DFT results

With r²SCAN, we obtain for a pair made of a P-on-Si substitution and a P-on-Si substitution in β-Si3N4 (net spin 1 μB at charge +1 and 0 μB at charge 0, in a metastable form at charge +1) (remark: it has rearranged away from the named sites; one charge is never the lowest (negative U); such barriers missed their lab check, and real ones can be far lower) an activation barrier for capture of an electron at charge +1, Marcus model of 1.21 eV, a classical activation energy for hole capture at charge 0, from the CC diagram of 0.00 eV and an activation barrier for capture of a hole at charge 0, Marcus model of 0.01 eV. Calculations on an Ag-on-Ti substitution in tetragonal TiSrO3 (net spin 2 μB at charge -1 and 1 μB at charge -2) with HISS (remark: depends on the cell's size; may include a distortion of the host itself; such barriers missed their lab check, and real ones can be far lower) yield an activation barrier for capture of an electron at charge -1, Marcus model of 0.26 eV, a classical activation energy for hole capture at charge -2, from the CC diagram of 0.14 eV and an activation barrier for capture of a hole at charge -2, Marcus model of 0.10 eV. Calculations on Mg on Hf's site next to interstitial H in HfZrO4 (Pc) (net spin 0 μB at charge +1 and 1 μB at charge 0) with r²SCAN (remark: one charge is never the lowest (negative U); one vibration describes it poorly; the host also self-traps holes; from an extrapolated curve; such barriers missed their lab check, and real ones can be far lower) yield an activation barrier for capture of a hole at charge 0, Marcus model of 0.47 eV. With DD-r2SCAN, we obtain for a P-on-O substitution in beta-Ga2O3 (C2/m, monoclinic) (on the O site with 4 Ga neighbours at a mean 2.01 Å, net spin 0 μB at charge +5 and 1 μB at charge +4) (remark: it has rearranged away from the named sites; the same atoms are lower as another defect; one charge is never the lowest (negative U); an unsure charge correction; the carrier changes its orbital on the way; the host also self-traps holes; from an extrapolated curve; such barriers missed their lab check, and real ones can be far lower) an activation barrier for capture of a hole at charge +4, Marcus model of 0.17 eV. With HISS, we obtain for an Y vacancy in C-type Y2O3 (on the Y site with 6 O neighbours at a mean 2.28 Å, net spin 1 μB at charge 0 and 0 μB at charge -1) (remark: one charge is never the lowest (negative U); the host also self-traps holes; such barriers missed their lab check, and real ones can be far lower) an activation barrier for capture of a hole at charge -1, Marcus model of 0.11 eV. With HSE06, we obtain for B on C's site next to interstitial H in C (Fd-3m) (net spin 0 μB at charge 0 and 1 μB at charge -1) (remark: the pair isn't bound at some charges; other motions may carry the capture; the carrier changes its orbital on the way; one vibration describes it poorly; from an extrapolated curve; such barriers missed their lab check, and real ones can be far lower) an activation barrier for capture of a hole at charge -1, Marcus model of 0.36 eV. With DD-r2SCAN, we obtain for interstitial H in zinc-blende BAs (net spin 0 μB at charge +1 and 1 μB at charge 0) (remark: such barriers missed their lab check, and real ones can be far lower) an activation barrier for capture of an electron at charge +1, Marcus model of 1.26 eV, a classical activation energy for hole capture at charge 0, from the CC diagram of 0.50 eV and an activation barrier for capture of a hole at charge 0, Marcus model of 0.14 eV. Calculations on C on Si's site next to F on C's site in 4H-SiC (P63mc) (on the hexagonal site of Si and the quasi-cubic site of C, net spin 0 μB at charge +1 and 1 μB at charge 0) with r²SCAN (remark: may be a broken-symmetry spin state; other motions may carry the capture; one vibration describes it poorly; such barriers missed their lab check, and real ones can be far lower) yield an activation barrier for capture of an electron at charge +1, Marcus model of 0.04 eV.